Computed values

tetragonal Y₄Ru₃Rh (P4/mmm), Co atom occupying a Ru lattice site (site 2 of 3), 1 in 12 by r²SCAN => unit-cell parameter a 4.801 Å, cell length c 6.781 Å, mean distance between the dopant and its 8 nearest neighbours 2.944 Å, per-atom volume change ΔV/V0 -0.219 %
MgPtCuIn (F-43m), Co substituting for Cu, 1 in 8 by r²SCAN => unit-cell parameter a 6.376 Å, mean distance between the dopant and its 8 nearest neighbours 2.758 Å, per-atom volume change ΔV/V0 -0.098 %
triclinic CdZn₅S₂Se₄ (P1), Ag atom occupying a Zn lattice site (site 5 of 5), 1 in 10 by r²SCAN => unit-cell parameter a 4.023 Å, lattice constant b 6.938 Å, cell length c 10.56 Å, mean distance between the dopant and its 4 nearest neighbours 2.553 Å, per-atom volume change ΔV/V0 1.074 %
trigonal Ta₂Nb₃VC₃ (P3m1) by r²SCAN => unit-cell parameter a 3.093 Å, cell length c 14.66 Å
trigonal Pt₃TeS₃Se₂ (P3m1), Sb atom occupying a S lattice site (site 1 of 3), 1 in 12 by r2SCAN+D3(BJ) => unit-cell parameter a 3.712 Å, cell length c 15.33 Å, mean distance between the dopant and its 3 nearest neighbours 2.642 Å, per-atom volume change ΔV/V0 1.220 %
orthorhombic Cs₂GeP₂ (Ibam) by r²SCAN => unit-cell parameter a 7.537 Å, lattice constant b 14.37 Å, cell length c 6.402 Å
chalcostibite copper antimony disulphide, Pt atom occupying a Sb lattice site, 1 in 8 by r²SCAN => unit-cell parameter a 6.108 Å, lattice constant b 3.739 Å, cell length c 14.21 Å, mean distance between the dopant and its 3 nearest neighbours 2.415 Å, per-atom volume change ΔV/V0 -3.352 %
SnSiGe2 (P-4m2), B substituting for Si (site 2 of 2), 1 in 6 by r²SCAN => unit-cell parameter a 4.053 Å, cell length c 17.55 Å, mean distance between the dopant and its 4 nearest neighbours 2.181 Å, per-atom volume change ΔV/V0 -3.245 %
orthorhombic Mg₂InSbN₄ (Pmn2₁), Ga atom occupying a Mg lattice site, 1 in 16 by r²SCAN => unit-cell parameter a 6.849 Å, lattice constant b 5.928 Å, cell length c 5.492 Å, mean distance between the dopant and its 4 nearest neighbours 1.980 Å, per-atom volume change ΔV/V0 0.090 %
MgLa2FeO6 (R-3) by PBEsol => unit-cell parameter a 5.464 Å, cell length c 13.09 Å
orthorhombic Mn₃Ni (Fmmm), Al atom occupying a Ni lattice site, 1 in 8 by PBEsol (remark: doubtful) => unit-cell parameter a 4.972 Å, lattice constant b 4.973 Å, cell length c 13.91 Å, mean distance between the dopant and its 12 nearest neighbours 2.530 Å, per-atom volume change ΔV/V0 1.450 %
cubic Cu₆CrO₈ (Fm-3m) by PBEsol => unit-cell parameter a 8.965 Å
InPS2Se2 (P1) by r²SCAN => unit-cell parameter a 5.900 Å, lattice constant b 5.905 Å, cell length c 6.154 Å
trigonal RbK₅P₂ (P3m1), Te atom occupying a P lattice site (next to 8 K and 3 Rb), 1 in 6 by r²SCAN => unit-cell parameter a 5.779 Å, cell length c 10.43 Å, mean distance between the dopant and its 11 nearest neighbours 3.708 Å, per-atom volume change ΔV/V0 5.220 %
K3VO4 (I-42m) by HSE06 => unit-cell parameter a 5.607 Å, cell length c 10.32 Å, mass density 2.377 g/cm^3, average nearest-neighbour interatomic distance 2.065 Å, shortest interatomic distance 1.709 Å; vs measured: a = 5.93, c = 8.11 Å (β, powder, X-ray diffraction)
orthorhombic MgCd₃SeTe₃ (Amm2), Sb atom occupying a Se lattice site, 1 in 4 by r²SCAN => unit-cell parameter a 4.527 Å, lattice constant b 9.146 Å, cell length c 12.97 Å, mean distance between the dopant and its 4 nearest neighbours 2.789 Å, per-atom volume change ΔV/V0 1.116 %